Simulation summary

- calcium gold silicide (CaAuSi) (space group Imm2): r²SCAN unscreened plasma energy of free electrons 3.74 eV, least unscreened plasma energy over polarisations 3.53 eV, lowest plasmon 13.19 eV, sunlight absorbed by an opaque piece 54 %, daylight through a 10 nm film 27 %, width of hyperbolic range 0.00 eV